Simulation summary

With r2SCAN+rVV10, we obtain for Ag2MgP2S6 (space group C2/c) (at 300 K) a cubic-to-harmonic force ratio in percent at classical thermal displacements of 18, a four-phonon percentage of the total scattering rate of heat-carrying phonons of 28 and a percentage of κ_lat carried by phonon coherences of 12.
With r²SCAN, we obtain for quartz-type BPO₄ (space group No. 152) (calculated at 600 K) a cubic-to-harmonic force ratio in percent at classical thermal displacements of 17, a four-phonon percentage of the total scattering rate of heat-carrying phonons of 21 and a percentage of κ_lat carried by phonon coherences of 14.
Calculations on cubic SrLa₂Se₄ (space group No. 227) (calculated at 300 K) with r2SCAN+rVV10 yield a cubic-to-harmonic force ratio in percent at classical thermal displacements of 21, a four-phonon percentage of the total scattering rate of heat-carrying phonons of 10 and a percentage of κ_lat carried by phonon coherences of 10.
Calculations on monoclinic Zn₃SeS₂ (space group No. 9) (calculated at 300 K) with r²SCAN yield a cubic-to-harmonic force ratio in percent at classical thermal displacements of 21 and a four-phonon percentage of the total scattering rate of heat-carrying phonons of 14.
With r²SCAN, we obtain for ZnCoON (space group P4/nmm) (at 600 K) a cubic-to-harmonic force ratio in percent at classical thermal displacements of 28, a four-phonon percentage of the total scattering rate of heat-carrying phonons of 18 and a percentage of κ_lat carried by phonon coherences of 4.
With r2SCAN+rVV10, we obtain for CrSiSe3 (space group R-3) (at 600 K) a cubic-to-harmonic force ratio in percent at classical thermal displacements of 22, a four-phonon percentage of the total scattering rate of heat-carrying phonons of 7 and a percentage of κ_lat carried by phonon coherences of 2.
With r²SCAN, we obtain for hexagonal Bi₂Si₃O₉ (space group No. 176) (calculated at 600 K) a cubic-to-harmonic force ratio in percent at classical thermal displacements of 19, a four-phonon percentage of the total scattering rate of heat-carrying phonons of 19 and a percentage of κ_lat carried by phonon coherences of 29.
Calculations on tetragonal Ba₂Ca₂As₂O (space group No. 139) (calculated at 600 K) with r2SCAN+rVV10 yield a cubic-to-harmonic force ratio in percent at classical thermal displacements of 22, a four-phonon percentage of the total scattering rate of heat-carrying phonons of 13 and a percentage of κ_lat carried by phonon coherences of 8.